First-principles data

[hybrid DFT (HSE06)] WAs2 [Cmc21]: theoretical band gap including spin-orbit coupling = 0.00 eV
[DFT (r2SCAN)] Na2NiIO6 [C2/m]: theoretical VBM–CBM gap = 0.00 eV